Simulation summary

Sc4S (R-3m), (10-11) facet, thickness t = 8.8 Å by HSE12s (remark: doubtful: it includes the strain energy of another functional's geometry) => surface energy σ 0.94 J m-2
NiGe, thin film exposing the (10-10) face, approximately 10 Å thick, with Pd on the outermost Ni sites by PBEsol => electron work function 4.72 eV